Simulation summary

Task: estimate the r²SCAN with a full core hole result for a hydroxyl's O at interstitial H (charge +1) in low-density non-crystalline InGaZnO4 (mass density 4.75 g/cm³) (remark: such values missed their lab check; a learned potential made the glass; some sites aren't minima in HSE06; some sites include a lasting rearrangement of the glass).
Answer: O K-edge onset (σ = 0.25 Mb, 1 eV broadening, calibrated to expt. ZnO peak, avg. of 33 sites) 533.41 eV, minimum O K-edge absorption onset over 33 sites (cross-section threshold 0.25 Mb, 1 eV broadening, calibrated to the measured ZnO peak) 532.27 eV, highest site-resolved O K-edge NEXAFS onset (33 sites, threshold of 0.25 Mb, spectra broadened by 1 eV and calibrated to the experimental peak of ZnO) 534.17 eV, 1σ spread in the O K-edge onset energy across 33 sites 0.40 eV, O K-edge absorption onset averaged over the 4 sites bonded to 1 Ga and 1 Zn (0.25 Mb threshold, 1 eV broadening, calibrated to the measured ZnO peak) 533.57 eV and site-averaged O K-edge XANES onset energy (4 sites with 2 In nearest neighbors, 0.25 Mb cross-section criterion, 1 eV broadening, energy scale aligned with the measured ZnO peak) 532.83 eV